{"formula": "bare GaN(10-10)", "case": "surface Ga atom (bonded to 3 N, and to O of the adsorbate; 0.1 Å below the adsorbate-free surface's top heavy atom; one of 5 alike) beside reacted W(CO)6 (split into C6O5W (on Ga and N) and O (on Ga)), coverage 1.01 per nm²", "xc": "PBEsol ΔSCF on r²SCAN+rVV10 geometries", "remark": "its lab check passed, but had no case like this; other products may be lower", "ΔBE(Ga 2p3/2) vs. the substrate peak [eV]": 0.47}
{"formula": "hydroxylated α-Al2O3(0001), with 15.3 bridging OH per nm²", "case": "Ga atom (in C2H6Ga; bonded to 2 C, and to 2 O of the surface) of the adsorbed product of the step O-H* + GaMe3 → O-GaMe2* + CH4, coverage 0.73 per nm²", "xc": "PBEsol ΔSCF on r²SCAN+rVV10 geometries", "remark": "not checked against measurements; the product may have lower forms", "ΔBE(Ga 2p3/2) relative to Ga bonded to 3 C in GaMe3(g) [eV]": -2.25}
{"formula": "bare β-Ga2O3(010)", "case": "surface Ga atom (bonded to 3 O, and to F of the adsorbate; 0.1 Å above the adsorbate-free surface's top heavy atom) beside reacted WF6 (split into F5W (on Ga and O) and F (on Ga)), coverage 0.73 per nm²", "xc": "r²SCAN ΔSCF on r²SCAN+rVV10 geometries", "remark": "its lab check passed, but had no case like this; the surface is metastable, as it has a lower form; other products may be lower", "ΔBE(Ga 2p3/2) vs. the substrate peak [eV]": -0.62, "initial-state term of ΔE_B(Ga 2p3/2) relative to the substrate line [eV]": -0.94, "relaxation contribution to the Ga 2p3/2 chemical shift with respect to the substrate peak [eV]": 0.32}
{"formula": "hydroxylated m-HfO2(-111) slab with 2.3 singly coordinated and 2.3 bridge-bonded OH groups per nm² of surface", "case": "Ga atom (in C2H6GaO; bonded to O and C, and to 2 O of the surface) of the adsorbed product of the step O-GaEt2* + H2O → O-GaEt(OH)* + C2H6 (earlier: GaEt3 binds at O-H and loses Et as C2H6), coverage 0.76 × 10¹⁴ cm⁻²", "xc": "r²SCAN ΔSCF on r²SCAN+rVV10 geometries", "remark": "not checked against measurements; the product may have lower forms", "shift in Ga 2p3/2 binding energy from Ga bonded to 3 C in gas-phase GaEt3 [eV]": -0.07, "initial-state part of the Ga 2p3/2 shift (relative to Ga bonded to 3 C in gaseous GaEt3) [eV]": 0.50, "final-state (screening) part of the Ga 2p3/2 shift (relative to Ga bonded to 3 C in gaseous GaEt3) [eV]": -0.57}
{"formula": "clean In0.5Ga0.5As(110)", "case": "surface Ga atom (bonded to 3 As, and to C of the adsorbate; 0.2 Å below the adsorbate-free surface's top heavy atom) beside reacted GaMe3 (split into C2H6Ga (on As) and CH3 (on Ga)), coverage 0.69 × 10¹⁴ cm⁻²", "xc": "PBEsol ΔSCF on r²SCAN+rVV10 geometries", "remark": "its lab check passed, but had no case like this; the alloy is an ordered stand-in; other products may be lower", "ΔBE(Ga 2p3/2) vs. the substrate peak [eV]": -0.38}
{"formula": "clean GaAs(110)", "case": "Ga atom (in C4H10Ga; bonded to 2 C, and to 2 As of the surface) of reacted GaEt3 (split into C4H10Ga (on As) and C2H5 (on Ga)), coverage 0.74 × 10¹⁴ cm⁻²", "xc": "PBEsol ΔSCF on r²SCAN+rVV10 geometries", "remark": "its lab check passed, but had no case like this; other products may be lower", "ΔBE(Ga 2p3/2) vs. the substrate peak [eV]": -0.03}
{"formula": "(0001) face of wurtzite-structure ZnO after hydroxylation, carrying 5.6 OH bridges per nm²", "case": "Ga atom (in CH3Ga; bonded to C, and to 3 O of the surface) of the adsorbed product of the step O-H* + O-GaMe2* → (O)2GaMe* + CH4 (earlier: GaMe3 binds at O-H and loses Me as CH4), coverage 0.92 × 10¹⁴ cm⁻²", "xc": "HSE06 ΔSCF on r²SCAN+rVV10 geometries", "remark": "not checked against measurements; the slab has an unscreened polarization field; the product may have lower forms", "ΔBE(Ga 2p3/2) relative to Ga bonded to 3 C in GaMe3(g) [eV]": -3.24}
{"formula": "a-InGaZnO4 functionalized with OH at 6.9 groups/nm²", "case": "surface Ga atom (bonded to 3 O, and to N of the adsorbate; 1.3 Å below the adsorbate-free surface's top heavy atom) beside the adsorbed product of the step O-Sn(NMe2)3* + H2O → O-Sn(NMe2)2(OH)* + HNMe2 (earlier: Sn(NMe2)4 binds at O-H and loses NMe2 as HNMe2), coverage 0.86 × 10¹⁴ cm⁻²", "xc": "PBEsol ΔSCF on r²SCAN+rVV10 geometries", "remark": "its lab check passed, but had no case like this; one small patch, and a learned potential made the glass; the surface is metastable, as it has a lower form; the product may have lower forms", "ΔBE(Ga 2p3/2) vs. the substrate peak [eV]": 0.36}
{"formula": "β-Si3N4(0001) termination carrying 6.0 OH + 6.0 NH per nm²", "case": "Ga atom (bonded to 3 C, and to O of the surface) of intact adsorbed GaEt3, coverage 0.67 × 10¹⁴ cm⁻²", "xc": "PBEsol ΔSCF on r²SCAN+rVV10 geometries", "remark": "not checked against measurements; the surface is metastable, as it has a lower form", "shift in Ga 2p3/2 binding energy from Ga bonded to 3 C in gas-phase GaEt3 [eV]": -1.25}